Computed values

Within r2SCAN+rVV10, the reaction O-H* + O-AlBr2* → (O)2AlBr* + HBr (later ligand exchange; following O-H* + AlBr3 → O-AlBr2* + HBr; the grafted Al is bonded to one O and one OH of the surface) on a-SiO2 with 4.1 OH/nm² (1.45 nm² cell) (remark: one patch of a glass that a learned potential made) is found to have a Bader charge of the reacting Al atom at the transition state of 2.50 e and a Bader charge of the reacting Br atom at the transition state of -0.21 e.